First-principles data

| Formula | Symmetry | Theory | Result |
|---|---|---|---|
| Y3Zr3CuTe2 | P-62m | r²SCAN | average QTAIM charge of Y 1.40 e; average QTAIM charge of Zr 0.44 e; average QTAIM charge of Cu -2.07 e; average QTAIM charge of Te -1.73 e |
| Ru2GaAl | Fm-3m | r²SCAN | average QTAIM charge of Ru -1.28 e; average QTAIM charge of Ga 0.51 e; average QTAIM charge of Al 2.05 e |
| ferrobustamite (Ca5FeSi6O18) | - | r2SCAN+U | average QTAIM charge of Ca 1.64 e; average QTAIM charge of Fe 1.51 e; average QTAIM charge of Si 3.32 e; average QTAIM charge of O -1.65 e |
| Suzuki-type Na6MnBr8 | - | r2SCAN+U+rVV10 | average QTAIM charge of Na 0.87 e; average QTAIM charge of Mn 1.36 e; average QTAIM charge of Br -0.82 e |
| Sr2LuOsO6 | P21/c | r²SCAN | average QTAIM charge of Sr 1.62 e; average QTAIM charge of Lu 2.16 e; average QTAIM charge of Os 2.35 e; average QTAIM charge of O -1.29 e |
| AgPO4 | C2/c | r²SCAN | average QTAIM charge of Ag 1.35 e; average QTAIM charge of P 3.85 e; average QTAIM charge of O -1.30 e |
| TiPd2Au2 | C2/m | r²SCAN | average QTAIM charge of Ti 1.61 e; average QTAIM charge of Pd -0.32 e; average QTAIM charge of Au -0.49 e |
| Ba5As2O2 | Ima2 | r2SCAN+rVV10 | average QTAIM charge of Ba 1.35 e; average QTAIM charge of As -1.90 e; average QTAIM charge of O -1.47 e |
| LiSr2Ge3 | Fmmm | r²SCAN | average QTAIM charge of Li 0.83 e; average QTAIM charge of Sr 1.37 e; average QTAIM charge of Ge -1.19 e |
| La6Ni2Au | Immm | r²SCAN | average QTAIM charge of La 0.82 e; average QTAIM charge of Ni -1.46 e; average QTAIM charge of Au -2.00 e |
| CaLa2MgFe | P4/mmm | r²SCAN | average QTAIM charge of Ca 0.95 e; average QTAIM charge of La 0.55 e; average QTAIM charge of Mg 0.76 e; average QTAIM charge of Fe -2.62 e |
| YScTeSe | R3m | r²SCAN | average QTAIM charge of Y 1.67 e; average QTAIM charge of Sc 1.48 e; average QTAIM charge of Te -1.41 e; average QTAIM charge of Se -1.75 e |
| LaPdPt2 | R-3m | r²SCAN | average QTAIM charge of La 1.62 e; average QTAIM charge of Pd -0.29 e; average QTAIM charge of Pt -0.66 e |
| Sc2Ir5Si3 | Cmc21 | r²SCAN | average QTAIM charge of Sc 1.65 e; average QTAIM charge of Ir -1.36 e; average QTAIM charge of Si 1.16 e |
| C4H2O3 | P212121 | r2SCAN+rVV10 | average QTAIM charge of C 0.80 e; average QTAIM charge of H 0.16 e; average QTAIM charge of O -1.17 e |
| FeCuP | P4/nmm | r²SCAN | average QTAIM charge of Fe 0.32 e; average QTAIM charge of Cu 0.36 e; average QTAIM charge of P -0.68 e |
| Ag2In2Te3Se | C2 | r2SCAN+rVV10 | average QTAIM charge of Ag 0.19 e; average QTAIM charge of In 0.91 e; average QTAIM charge of Te -0.49 e; average QTAIM charge of Se -0.74 e |
| ScNi4Bi | F-43m | r²SCAN | average QTAIM charge of Sc 1.56 e; average QTAIM charge of Ni -0.38 e; average QTAIM charge of Bi -0.03 e |
| BaVF5 | P212121 | r2SCAN+U | average QTAIM charge of Ba 1.77 e; average QTAIM charge of V 2.10 e; average QTAIM charge of F -0.77 e |
| PtIn | C2/m | r²SCAN | average QTAIM charge of Pt -0.84 e; average QTAIM charge of In 0.84 e |
| Rb3Ca2BiO6 | C2/m | r²SCAN | average QTAIM charge of Rb 0.82 e; average QTAIM charge of Ca 1.57 e; average QTAIM charge of Bi 2.44 e; average QTAIM charge of O -1.34 e |
| Li8P2Se | Immm | r²SCAN | average QTAIM charge of Li 0.86 e; average QTAIM charge of P -2.53 e; average QTAIM charge of Se -1.83 e |
| ZnCo2F6 | P-31m | r2SCAN+U | average QTAIM charge of Zn 1.55 e; average QTAIM charge of Co 1.54 e; average QTAIM charge of F -0.77 e |
| RbYHgCl6 | P-31c | r2SCAN+rVV10 | average QTAIM charge of Rb 0.89 e; average QTAIM charge of Y 2.19 e; average QTAIM charge of Hg 0.98 e; average QTAIM charge of Cl -0.68 e |
| Cs2Np2VSe6 | C2/m | r2SCAN+rVV10 | average QTAIM charge of Cs 0.80 e; average QTAIM charge of Np 1.88 e; average QTAIM charge of V 1.31 e; average QTAIM charge of Se -1.11 e |
| Mg3RhIn | C2/m | r²SCAN | average QTAIM charge of Mg 1.45 e; average QTAIM charge of Rh -2.89 e; average QTAIM charge of In -1.46 e |
| GdCu4Au | F-43m | r²SCAN | average QTAIM charge of Gd 1.56 e; average QTAIM charge of Cu -0.18 e; average QTAIM charge of Au -0.84 e |
| Sc2PdGa | Fm-3m | r²SCAN | average QTAIM charge of Sc 1.54 e; average QTAIM charge of Pd -1.73 e; average QTAIM charge of Ga -1.35 e |
| Eu2FeH6 | Fm-3m | r²SCAN | average QTAIM charge of Eu 1.44 e; average QTAIM charge of Fe 0.39 e; average QTAIM charge of H -0.55 e |
| TiTaFeRu | F-43m | r²SCAN | average QTAIM charge of Ti 1.40 e; average QTAIM charge of Ta 0.93 e; average QTAIM charge of Fe -0.67 e; average QTAIM charge of Ru -1.66 e |
| Ba3ZnO | Pm-3m | r2SCAN+rVV10 | average QTAIM charge of Ba 1.07 e; average QTAIM charge of Zn -1.71 e; average QTAIM charge of O -1.49 e |
| CrSnO4 | C2/m | r2SCAN+U | average QTAIM charge of Cr 2.12 e; average QTAIM charge of Sn 2.62 e; average QTAIM charge of O -1.18 e |